| compound | space group | system | theory | remark | result |
|---|---|---|---|---|---|
| La6CrGe2S14 | #1 | at a temperature of 300 K | r2SCAN meta-GGA | - | lattice thermal conductivity 1.5 W/(m K); isotopically pure lattice thermal conductivity 1.5 W/(m K); lattice thermal conductivity in 100 nm grains 1.0 W/(m K); lattice thermal diffusivity 0.92 mm²/s; isochoric heat capacity 1.60 MJ/(m³ K); heat capacity weighted anharmonic linewidth percent of frequency 2.9 |
| scandium tellurite | #176 | at a temperature of 600 K | r2SCAN meta-GGA | - | lattice thermal conductivity 1.1 W/(m K); isotopically pure lattice thermal conductivity 1.2 W/(m K); lattice thermal conductivity in 100 nm grains 1.0 W/(m K); lattice thermal diffusivity 0.51 mm²/s; isochoric heat capacity 2.26 MJ/(m³ K); heat capacity weighted anharmonic linewidth percent of frequency 7.4 |
| La4Al2O9 | #14 | - | r2SCAN meta-GGA | - | rms displacement along one axis at 298 K (La) 0.071 Å; rms displacement along one axis at 298 K (Al) 0.067 Å; rms displacement along one axis at 298 K (O) 0.092 Å |
| CoPdTeO6 | #163 | - | r2SCAN+U | without LO-TO splitting | highest zone-center phonon 683 cm-1 |